Calculated properties

PN2H [P2_12_12_1] by r2SCAN -> maximum phonon frequency 3445 cm-1, zone-center wavenumber ν_LO of the highest longitudinal mode 3445 cm-1, DOS-weighted average phonon frequency ω_av 899 cm-1, Debye temperature Θ_D based on the mean phonon frequency ⟨ω⟩ 1724 K, maximum phonon gap 2013 cm-1, zero-point vibrational energy 167.1 meV/atom
Ag5BiSe4 [Immm] by r2SCAN (remark: has imaginary modes; may be too low, without LO-TO splitting) -> maximum phonon frequency 178 cm-1
IrSF [R3m] by r2SCAN+rVV10 -> maximum phonon frequency 480 cm-1, DOS-weighted average phonon frequency ω_av 265 cm-1, Debye temperature Θ_D based on the mean phonon frequency ⟨ω⟩ 509 K, maximum phonon gap 33 cm-1, zero-point vibrational energy 49.4 meV/atom, specific isochoric heat capacity c_v at T = 298 K 0.263 J g⁻¹ K⁻¹
Sr3TiV2O9 [C2] by r2SCAN+U -> maximum phonon frequency 825 cm-1, DOS-weighted average phonon frequency ω_av 329 cm-1, Debye temperature Θ_D based on the mean phonon frequency ⟨ω⟩ 631 K, maximum phonon gap 93 cm-1, zero-point vibrational energy 61.2 meV/atom, specific isochoric heat capacity c_v at T = 298 K 0.533 J g⁻¹ K⁻¹
kravtsovite (PdAg2S) by r2SCAN -> maximum phonon frequency 343 cm-1
Mn(SCN)2 [C2/m] by r2SCAN+rVV10 -> maximum phonon frequency 2193 cm-1, zone-center wavenumber ν_LO of the highest longitudinal mode 2192 cm-1, DOS-weighted average phonon frequency ω_av 469 cm-1, Debye temperature Θ_D based on the mean phonon frequency ⟨ω⟩ 899 K, maximum phonon gap 1292 cm-1, zero-point vibrational energy 87.2 meV/atom
TiGeSb [P4/nmm] by r2SCAN -> maximum phonon frequency 265 cm-1, DOS-weighted average phonon frequency ω_av 172 cm-1, Debye temperature Θ_D based on the mean phonon frequency ⟨ω⟩ 329 K, maximum phonon gap 10 cm-1, zero-point vibrational energy 31.9 meV/atom, specific isochoric heat capacity c_v at T = 298 K 0.290 J g⁻¹ K⁻¹
ErAsSe [Pnma] by r2SCAN (remark: may be too low, without LO-TO splitting) -> maximum phonon frequency 230 cm-1
cubic AgIn5S8 by r2SCAN -> maximum phonon frequency 366 cm-1, DOS-weighted average phonon frequency ω_av 186 cm-1, Debye temperature Θ_D based on the mean phonon frequency ⟨ω⟩ 356 K, maximum phonon gap 21 cm-1, zero-point vibrational energy 34.5 meV/atom, specific isochoric heat capacity c_v at T = 298 K 0.343 J g⁻¹ K⁻¹
ramsdellite TiO2 [Pnma] by r2SCAN -> maximum phonon frequency 864 cm-1, DOS-weighted average phonon frequency ω_av 395 cm-1, Debye temperature Θ_D based on the mean phonon frequency ⟨ω⟩ 757 K, maximum phonon gap 46 cm-1, zero-point vibrational energy 73.4 meV/atom, specific isochoric heat capacity c_v at T = 298 K 0.686 J g⁻¹ K⁻¹; vs experiment: TiO2 (phase not stated): Debye temperature 778 K (calorimetric)
MnGaAlSe4 [I-4] by r2SCAN+rVV10 -> maximum phonon frequency 382 cm-1, zone-center wavenumber ν_LO of the highest longitudinal mode 382 cm-1, DOS-weighted average phonon frequency ω_av 178 cm-1, Debye temperature Θ_D based on the mean phonon frequency ⟨ω⟩ 342 K, maximum phonon gap 50 cm-1, zero-point vibrational energy 33.1 meV/atom
BiInO3 [R3c] by r2SCAN -> maximum phonon frequency 619 cm-1, DOS-weighted average phonon frequency ω_av 279 cm-1, Debye temperature Θ_D based on the mean phonon frequency ⟨ω⟩ 536 K, maximum phonon gap 36 cm-1, zero-point vibrational energy 52.0 meV/atom, specific isochoric heat capacity c_v at T = 298 K 0.280 J g⁻¹ K⁻¹